DFT results

In3GaAlP5 (Imm2), +3.6% shear strain between [100] and [010] / AM05 / effective mass of electrons: 0.11 m₀
TiGeO4 (Pnc2), on the lattice of SnGeO4 / GGA-PBE / static ε_r: 53.1
Pb2Zn2S3Se (P3m1), on the lattice of Cd2Zn2S3Se / HSE / calculated energy band gap: 1.22 eV
Ag3AuIn4N4I4 (C2), +2.4% uniaxial strain along [010] / GGA-PBE / a-axis length: 7.734 Å / unit-cell parameter b: 13.31 Å / cell length c: 7.915 Å / crystallographic density D_x: 6.293 g/cm3 / avg. NN distance r_NN: 2.338 Å / shortest center-to-vertex distance in the Au coordination polyhedron: 2.096 Å
LiAc4HgGe2 (R-3m), +3% uniaxial strain along [0001], other dimensions held / rev-vdW-DF2 / D(E) averaged from about 0.2 eV below to about 0.2 eV above E_F: 1.016 states/eV per atom
HfSn2Te3S2Se, 2D slab, -1% biaxial strain in its plane / GGA-PBE / avg. NN distance r_NN: 2.676 Å / vertical distance between the top and bottom atoms: 3.612 Å / shortest center-to-vertex distance in the Sn coordination polyhedron: 2.595 Å / d_max from Sn to its first coordination shell: 3.044 Å
Na6SnWO8 (P2), -1.2% biaxial strain in the (001) plane / GGA-PBEsol (remark: doubtful) / hole effective mass (harmonic mean over directions): 2.595 m₀
ordered Sn0.25Si0.75O2 (Fmm2), on the lattice of GeSi3O8 / HSE06@PBE / calculated direct gap E_g,dir: 5.361 eV